Computed values

Crystal	Symmetry	Functional	Elongation of the equilibrium shape	Flatness of the equilibrium shape	Share of the equilibrium shape on its main form of face [%]	Mean surface energy of the equilibrium shape [J/m²]	Formation energy of a 5 nm particle [eV per atom]	Sphericity of the equilibrium shape
AcIr2In2	I4/mmm	r²SCAN+rVV10	1.13	1	42	1.32	-0.310	0.95